cubic GaAgY<sub>2</sub> (Fm-3m)
functional: r2SCAN
shear elastic modulus: 36 GPa
elastic modulus: 93 GPa

BaThNb4Si4C2 (P4/mmm)
functional: r2SCAN
shear elastic modulus: 89 GPa
elastic modulus: 219 GPa

ScNi4Si (Cmmm)
functional: r2SCAN
shear elastic modulus: 86 GPa
elastic modulus: 223 GPa

tetragonal Pd<sub>4</sub>Ni (I4/m)
functional: r2SCAN
shear elastic modulus: 55 GPa
elastic modulus: 150 GPa

monoclinic CdMg<sub>2</sub>Se<sub>3</sub> (Cc)
functional: r2SCAN+rVV10
shear elastic modulus: 16 GPa
elastic modulus: 44 GPa

LiNb6In2B3Bi2 (P-3m1)
functional: r2SCAN
shear elastic modulus: 51 GPa
elastic modulus: 133 GPa

Sc3Ta2Pb2B8 (P-6m2)
functional: r2SCAN
shear elastic modulus: 109 GPa
elastic modulus: 260 GPa

rhombohedral Cu<sub>7</sub>Pt<sub>18</sub>Pd<sub>6</sub>Ir (R32)
functional: r2SCAN
shear elastic modulus: 73 GPa
elastic modulus: 198 GPa

monoclinic Ga<sub>2</sub>BeSiN<sub>4</sub> (Pc)
functional: r2SCAN
shear elastic modulus: 145 GPa
elastic modulus: 354 GPa

rhombohedral magnesium thioaluminate (R-3m)
functional: r2SCAN+rVV10
shear elastic modulus: 24 GPa
elastic modulus: 60 GPa

orthorhombic ReMo<sub>8</sub>Al<sub>6</sub>N<sub>18</sub> (Amm2)
functional: r2SCAN
shear elastic modulus: 202 GPa
elastic modulus: 491 GPa

rhombohedral ThBaS<sub>2</sub> (R-3m)
functional: r2SCAN
shear elastic modulus: 38 GPa
elastic modulus: 98 GPa

rhombohedral Ga<sub>3</sub>GeSe<sub>3</sub> (R3m)
functional: r2SCAN+rVV10
shear elastic modulus: 26 GPa
elastic modulus: 66 GPa

orthorhombic Pd<sub>2</sub>Ta (Immm)
functional: r2SCAN
shear elastic modulus: 78 GPa
elastic modulus: 210 GPa

tetragonal UNaKSiO<sub>6</sub> (P4<sub>2</sub>/m)
functional: r2SCAN
shear elastic modulus: 32 GPa
elastic modulus: 84 GPa

rhombohedral VRbO<sub>2</sub> (R-3m)
functional: r2SCAN
shear elastic modulus: 70 GPa
elastic modulus: 176 GPa